When LiGaSiAs2Te [Cc] is calculated with r2SCAN+rVV10, the heat of formation is -0.42 eV atom⁻¹. We ran r2SCAN on rhombohedral YAuO<sub>2</sub> [No. 166] and found that its density is 8.00 g/cm3, its energy above the lowest-energy combination of other phases is 60 meV/atom and its cohesive energy per atom is 5.75 eV atom⁻¹. We ran r2SCAN on monoclinic Mg<sub>2</sub>MnAu<sub>3</sub>Sb<sub>3</sub> [No. 14] and found that its heat of formation is -0.25 eV atom⁻¹. When orthorhombic ZrO(SeO<sub>3</sub>) [No. 62] is calculated with r2SCAN, the clamped-ion dielectric permittivity ε(∞) is 3.78. We ran r2SCAN on tetragonal Pb<sub>4</sub>Lu<sub>2</sub>O<sub>7</sub> [No. 79] (spin polarisation off) and found that its volume is 19.4 Å³/atom. When trigonal LuCuTe<sub>2</sub> [No. 156] (temperature: 900, bands: hse06, carriers: electrons, doping: 19) is calculated with phonons at Γ and the response to a field (r2SCAN), the zero-frequency dielectric constant ε(0) given to AMSET is 17.0 and the effective polar optical phonon energy is 17 meV. We ran HSEsol on trigonal Ga<sub>2</sub>AlAs<sub>3</sub> [No. 156] and found that its heat of formation is -0.50 eV atom⁻¹. We ran strained cells' stresses (r2SCAN+rVV10) on monoclinic TlCuHfTe<sub>3</sub> [No. 11] (temperature: 600, bands: hse06, carriers: electrons, doping: 19) and found that its longitudinal elastic stiffness given to AMSET is 58 GPa. We ran Boltzmann equation in r2SCAN on KLuMg6S8 [P-3m1] (temperature: 300) and found that its BTE-calculated mean phonon thermal conductivity κ<sub>ph</sub> at room temperature using the r²SCAN functional is 9.78 W/m-K, its minimum over directions of the r2SCAN lattice thermal conductivity (LTC) at room temperature is 2.51 W/m-K, its ratio of the largest to the smallest principal lattice thermal conductivity at room temperature calculated with r2SCAN is 5.3, its mean fractional phonon linewidth ⟨Γ/ω⟩ at room temperature from r²SCAN is 0.9 % and its proportion of κ<sub>L</sub> due to wave-like phonon tunnelling at room temperature (Boltzmann equation, r2SCAN) is 2.00 %. We ran r2SCAN on the (01-12) surface of alpha-AlF3 [R-3c] and found that its γ<sub>surf</sub> is 1.06 J/m2. We ran r2SCAN+U on cubic CaMn<sub>3</sub>O<sub>4</sub> [No. 221] and found that its magnetic moment is 0.00 μ_B/atom. When cubic ordered W<sub>0.75</sub>Mo<sub>0.25</sub> [No. 225] is calculated with r2SCAN, the calculated band gap is 0.00 eV. When the (0001) face of rhombohedral Y<sub>9</sub>Bi<sub>2</sub>Te<sub>8</sub> [No. 166] is calculated with r2SCAN+rVV10, the γ<sub>surf</sub> is 0.13 J/m2. We ran r2SCAN with the gap of HSE06, with independent particles on monoclinic Pd<sub>5</sub>Au<sub>2</sub>O<sub>8</sub> [No. 14] and found that its k (film, λ = 193 nm) is 1.34 and its optical constant n of the film at a wavelength of 193 nm is 2.28. We ran HSE06 on BiTaO4 [P-1] and found that its magnetic moment is 0.00 μ_B/atom. We ran r2SCAN+U on rhombohedral MgMnTi<sub>2</sub>O<sub>6</sub> [No. 146] and found that its magnetic moment is 0.00 μ_B/atom.